Simulation summary

Task: estimate the BLYP result for Ti4Mn4Co4Sn3Ge (P-43m) (remark: doubtful: it includes the strain energy of another functional's geometry).
Answer: mixing enthalpy with respect to F-43m TiMnCoGe and F-43m TiMnCoSn 10.74 meV atom⁻¹

Task: estimate the r2SCAN result for Ti4Mn4Co4SnGe3 (P-43m).
Answer: mixing enthalpy with respect to F-43m TiMnCoGe and F-43m TiMnCoSn 16.36 meV atom⁻¹